Calculated properties

rhombohedral MgCd4Se2Te3 in R3m, (11-20) slab, 6.7 Å thick film | BEEF-vdW | electron affinity: 4.15 eV
tetragonal intermetallic RuSn2 in I4/mcm, Pt_Sn, 1-in-16 replacement | r2SCAN+SOC | DOS near E_F (about ±0.4 eV): 0.614 states/eV per atom
orthorhombic intermetallic Mg6Ir in Cmcm | PBEsol | DOS near E_F (about ±0.4 eV): 0.456 states/eV per atom
monoclinic CdGePAs in C2, Al_Ge, 1-in-10 replacement | LDA (remark: doubtful: it includes the strain energy of another functional's geometry) | energy of substitution: -0.48 eV
tetragonal intermetallic Ta5Mo4 in I4/mmm, (101) slab, 12.1 Å thick film | PBEsol | work function: 3.93 eV
monoclinic intermetallic Co3Ni8 in C2/m, (100) slab, 3.8 Å thick film | HSE06 (remark: doubtful: it includes the strain energy of another functional's geometry) | surface energy γ: 1.78 J/m2
triclinic Nb8AsP7 in P1 | HSE06 | calculated ε(lowest unoccupied) − ε(highest occupied): 0.030 eV
CdZn2S3 in R3m, neutral S vacancy (next to 1 Cd and 3 Zn), 24-atom cell, from the pure elements | PBEsol | defect formation enthalpy ΔH_f: 3.37 eV
trigonal Ti5Mo3Al4N4 (titanium molybdenum aluminum nitride) in P3m1 | MS2 | DOS near E_F (about ±0.4 eV): 0.534 states/eV per atom
tetragonal intermetallic HfRuGa5 in P4/mmm | r2SCAN | lattice parameter a: 4.179 angstrom | cell length c: 6.681 angstrom
4H-NbSe2 in P-6m2, Te_Se (site 3 of 4), 1-in-24 replacement | vdW-DF2 (remark: doubtful: it includes the strain energy of another functional's geometry) | energy of substitution: 0.83 eV
monoclinic RhNbO4 (rhodium niobium oxide) in P2/c, (001) slab, 10.2 Å thick film | vdW-DF-cx | electron affinity: 5.57 eV
L12 AuAg3 in Pm-3m | AM05 | DOS near E_F (about ±0.4 eV): 0.275 states/eV per atom
Hf2Ti3Rh in R-3m, Ru substituting for Rh, 1 in 4 | HSE06 | DOS near E_F (about ±0.4 eV): 1.010 states/eV per atom
intermetallic MgZnBi, Sb_Bi in a sheet, 1-in-8 replacement | r2SCAN (remark: doubtful) | work function: 4.07 eV
orthorhombic CdZnS2 (cadmium zinc sulfide) in Pna2_1 | vdW-DF2 (remark: doubtful: it includes the strain energy of another functional's geometry) | E_f: -0.82 eV per atom